Simulation summary

[PBE+D3(BJ)] MgAg2SiS4 (I-4): CBM effective mass = 0.23 m_e
[DFT-PBE] ScGaInAlO6 (Cm), uniaxial [010] strain of +1.6%, laterally clamped: CBM effective mass = 0.34 m_e
[DFT-PBEsol] CdZnGeO4 (Pmma): CBM effective mass = 0.15 m_e
[DFT-PBE] BaSrZr2O6 (Amm2): CBM effective mass = 0.54 m_e
[DFT-r2SCAN] pyrochlore Sc2Si2O7 (Fd-3m), at 6 GPa: CBM effective mass = 1.77 m_e
[DFT-PBE] chalcopyrite magnesium silicon nitride: CBM effective mass = 0.43 m_e
[DFT (LDA)] TiSi3O8 (R-3m), -0.75% (11-20) biaxial strain (remark: doubtful): CBM effective mass = 3.71 m_e
[GFN1-xTB (tight binding)] tetragonal copper(I) tetraiodomercurate(II): CBM effective mass = 0.23 m_e
[PBE+D2] CPH6F, 2D slab: CBM effective mass = 0.88 m_e
[DFT-PBEsol] W3MoSe6Te2 (Pmm2), -2% uniaxial strain along [001] (remark: doubtful: the k-points may have missed a band edge, or a crossing of bands): CBM effective mass = 0.60 m_e
[DFT-PBEsol] HfZr2O6 (Immm): CBM effective mass = 0.80 m_e
[AM05] Pb2ZrTiO6 (PZT 50/50) (Amm2) (remark: doubtful): CBM effective mass = 0.98 m_e
[DFT-PBEsol] Pb2WO5 (Pnma): CBM effective mass = 0.77 m_e
[DFT-PBE] Zn2HfSnO6 (R3), +1.6% (11-20) biaxial strain, out-of-plane dimension fixed: CBM effective mass = 0.27 m_e
[DFT (LDA)] GeO2 (germanium dioxide) (Cc), +0.75% (001) biaxial strain: CBM effective mass = 0.52 m_e
[PBE+D3(BJ)] Li2GeTeO6 (R3): CBM effective mass = 0.53 m_e
[PBE+D4] MgGaAlO4 (Imma), -0.8% uniaxial strain along [100]: CBM effective mass = 0.33 m_e
[DFT-PBE] Pb2HfTiO6 (Fm-3m) (remark: doubtful): CBM effective mass = 0.81 m_e
[DFT-PBEsol] BaCaTi2O6 (P4/mmm), +1.5% (001) biaxial strain: CBM effective mass = 0.56 m_e
[DFT-PBE] cubic perovskite lanthanum aluminate: CBM effective mass = 0.58 m_e
[DFT-PBE] Rb3NbO8 (I-42m): CBM effective mass = 2.26 m_e
[rVV10] ScSnGeSbSe5 (P3m1), +1% (0001) biaxial strain (remark: doubtful): CBM effective mass = 0.54 m_e
[DFT-r2SCAN] SnSi2 (Imm2) (remark: doubtful: the k-points may have missed a band edge, or a crossing of bands): CBM effective mass = 0.24 m_e
[DFT-r2SCAN] Pb2SSe, 2D slab, biaxially strained in plane by +2%: CBM effective mass = 0.17 m_e
[PBE+D3] Ga6Te2Se3S (Cm): CBM effective mass = 0.16 m_e
[DFT-PBEsol] Zn3GaAlO6 (R3m), uniaxial strain ε = +3% along [0001]: CBM effective mass = 0.21 m_e
[DFT-PBE] vacancy-ordered double perovskite Cs2PbCl6 (Fm-3m), +1.5% uniaxial strain along [111]: CBM effective mass = 0.64 m_e
[BLYP] Na2PdC2 (P-3m1), under 2.5 GPa: CBM effective mass = 0.24 m_e
[DFT-PBE] LiAuO (I4/mmm): CBM effective mass = 0.55 m_e
[PBE+D3] K5PH2 (P4/mmm) (remark: doubtful): CBM effective mass = 0.94 m_e
[DFT-PBE] MgZn2O3 (Imm2): CBM effective mass = 0.23 m_e
[DFT-PBE] Sn2GeSiO8 (C2), -1.5% biaxial strain in the (001) plane: CBM effective mass = 0.47 m_e